Calculated properties

MoO<sub>2</sub>F<sub>2</sub>* → MoO<sub>2</sub>F* + F* on Mo(110) precovered with 14.3 Zn/nm², lateral cell area: 1.12 nm² by harmonic transition-state theory on r²SCAN+rVV10//rev-vdW-DF2 (remark: the same calculation in rev-vdW-DF2 missed its lab check on clean surfaces' barriers; may be too fast, as any rise to the separated fragments isn't counted) → log10(k<sub>1</sub>/s⁻¹), forward step, T = 200 °C 7.4, log10(k<sub>1</sub>/s⁻¹), forward step, T = 300 °C 8.5, log10(k<sub>1</sub>/s⁻¹), forward step, T = 400 °C 9.3, log10 of the reactive sticking coefficient at 300 °C 0.0
Cl on O's site in amorphous In-Ga-Zn oxide (In:Ga:Zn = 3:1:1), mean over sites by HSE06 (relaxed in HSE06) (remark: a learned potential made the glass; not checked against measurements; a lower hop is often missed; one hop doesn't show how mobile it is) → lowest E<sub>m</sub> for one Cl hop, q = +1 1.76 eV
V_O–H complex near the Al<sub>2</sub>SiO<sub>5</sub>/GaN(0001) interface, interface 1, GaN (0001) (Ga face)/amorphous Al<sub>2</sub>SiO<sub>5</sub>, d = 0.8 Å into the Al<sub>2</sub>SiO<sub>5</sub> by r2SCAN (remark: one site in one model; the passivant doesn't stay bonded at the defect; this method missed its lab check) → d(O-H), q = +3 0.983 angstrom, harmonic O-H bond-stretching frequency, q = +3 3394 cm-1, anharmonic O-H stretch wavenumber, charge state +3 3136 cm-1, harmonic ν̃(O–D) for defect charge +3 2471 cm-1, anharmonic O–D stretching-mode wavenumber (q = +3) 2334 cm-1
amorphous indium-zinc oxide (1:5 In:Zn), O atom (bonded to 4 Zn at 1.94 to 2.06 Å), quenched structure 4, no defects by r2SCAN (remark: such values missed their lab check; a learned potential made the glass) → ¹⁷O quadrupole coupling constant (C_Q) -1.64 MHz, EFG asymmetry parameter η 0.63